{"formula": "TaNbN2", "sg": "P3m1", "xc": "MACE-MPA-0 (machine-learned potential)", "modulus of rigidity (Hill average) [GPa]": 42.83, "Hill-averaged Young's modulus [GPa]": 120.9, "elastic tensor component C11 [GPa]": 280.5, "elastic tensor component C12 [GPa]": 198.4, "elastic tensor component C13 [GPa]": 195.4, "elastic tensor component C33 [GPa]": 301.7}
{"formula": "TiSeTe", "case": "2D form, in the MoSeTe lattice", "xc": "DFT-PBE", "nearest-neighbor distance averaged over all atoms [Å]": 2.605, "thickness between the outermost atoms [Å]": 3.837, "mean bond length between the Ti site and its 6 nearest neighbours [Å]": 2.668}
{"formula": "Sr₃Ga", "sg": "#225", "xc": "DFT-r2SCAN", "calculated electronic band gap [eV]": 0.00}
{"formula": "FePdPt₂", "sg": "#123", "xc": "EAM (force field)", "remark": "not the ground state", "modulus of rigidity (Hill average) [GPa]": 73.90, "Hill-averaged Young's modulus [GPa]": 202.5, "elastic tensor component C11 [GPa]": 319.7, "elastic tensor component C12 [GPa]": 226.3, "elastic tensor component C13 [GPa]": 230.0, "elastic tensor component C33 [GPa]": 331.0}
{"formula": "Cd4Mg2S3Se3", "sg": "P3m1", "xc": "DFT-PBEsol", "volume per atom [Å^3/atom]": 25.6}
{"formula": "VOs₂Al", "sg": "#225", "xc": "MACE-MPA-0 (machine-learned potential)", "lowest zone-centre optic mode frequency (negative when imaginary) [cm-1]": 158.8}
{"formula": "La₂FeZrS₆", "sg": "#225", "xc": "HSEsol", "calculated Eg (direct) [eV]": 1.365}
{"formula": "SnMgO2", "sg": "P4mm", "xc": "HSE06@PBE", "calculated electronic band gap [eV]": 2.45}